Hf/N-terminated HfN(100) with adsorbed cyclo-CH2CH2CH2CHCH was studied in rev-vdW-DF2 (remark: this method missed its lab check), where its energy of adsorption (negative = exothermic) equals -1.11 eV and its energy of formation from CH4(g) and H2(g) equals 3.70 eV.

Within rev-vdW-DF2, Al(C2H5)2(acac) adsorbed on Al/Ru-terminated RuAl(110) (acac: acetylacetonate) (remark: this method missed its lab check) is found to have an energy of adsorption (negative = exothermic) of -2.54 eV and a ΔE_form (ref. Al(s), CH4(g), H2O(g), H2(g)) of 3.70 eV.